DFT results

- La2Ru2Al (Immm): r²SCAN V/N 21.9 A^3/atom
- orthorhombic BaCuGe3 (No. 42): BEEF-vdW V/N 22.1 A^3/atom
- Ca2MgNi2 (P4/mbm), neutral Mg vacancy, 30-atom cell: r²SCAN mean density of states in a window of roughly ±0.4 eV centred on E_F 0.628 states/eV per atom
- RbCuCl3 (C2/c), neutral Cu vacancy (site 1 of 2), 40-atom cell: r2SCAN+D3(BJ) total spin magnetic moment of the cell 5 Bohr magnetons, largest on-site spin moment 0.577 Bohr magnetons